Q: What does r²SCAN give for V2MoCr in Fm-3m (remark: without LO-TO splitting)?
A: The highest-frequency Γ mode without LO–TO splitting is 307 cm^-1.